compound	space group	functional	percent a-axis strain at 1% volumetric strain	Δb/b (%) per 1% ΔV/V	percent c-axis strain at 1% volumetric strain
monoclinic antimony orthophosphate	P2<sub>1</sub>/m, monoclinic	r2SCAN+rVV10	0.39	0.10	0.52